w-AlN:Y with Y at 33.3% of cation sites, (0001) film, -1% biaxial strain, Al₃₂Y₁₆N₄₈ SQS cell, homogeneous polarization switching via the h-BN-like structure | DFT (PBEsol) (remark: not checked against measurements) | energy barrier for polarization reversal: 352.2 meV per formula unit | energy of the switched state relative to the initial state, with the dopant sites unchanged: 1.6 meV per formula unit
Ta at the coincidence-site interface joining Cu(001) to TiN(001), one solute per 0.83 nm² of interface, lattice-matched at 13:9 surface cells with a 33.7° twist, mismatch strain of 1.5% and 1.5% taken up by TiN | DFT (r2SCAN) (remark: not checked against measurements; an idealized interface, with no sites tried inside the TiN) | solute segregation energy to the free TiN fracture surface relative to a substitutional site in bulk Cu (negative if bound): 2.91 eV
reaction Ni(Me-amd)2* → Ni(Me-amd)* + Me-amd* on Ni/Si-terminated NiSi(111) precovered with 5.2 Cl per nm², 1.54 nm² cell, Me-amd: N,N'-dimethylacetamidinate | harmonic transition-state theory on optB88-vdW//rev-vdW-DF2 (remark: the same calculation in rev-vdW-DF2 missed its lab check on clean surfaces' barriers; the saddle has no imaginary mode on a rigid slab; the surface itself rearranges; the layer rearranges into a higher form than its reference, and a lower one may exist; the search may have missed a lower arrangement of the layer; may be too fast, as any rise to the separated fragments isn't counted) | log10 of the reactive uptake coefficient at 300 °C, excluding site blocking by the layer: 0.0
gaseous HfCl3(hmds)⁻, doublet, anion of: (bis(trimethylsilyl)amido)trichlorohafnium | ωB97X-D3(BJ) | centre-to-ligand Hf–Cl distance: 2.436 Å | distance between the hafnium and nitrogen atoms: 2.081 Å | smallest angle between two Hf–Cl bonds at the same Hf atom: 97 ° | θ_max(Cl–Hf–Cl): 143 ° | smallest ∠(Cl–Hf–N): 97 ° | widest Cl–Hf–N angle: 132 °